First-principles data

| crystal | space group | system | theory | fraction of bulk bonds broken in the ideal cut (bond cutoff 2.97 Å) [%] | fraction of undercoordinated atoms in the ideal bulk-cut structure [%] |
|---|---|---|---|---|---|
| NiAl | Pm-3m | free-standing 1.15 nm diameter [110] nanowire, 36 atoms per repeat, as Al18Ni18 | r2SCAN | 22 | 67 |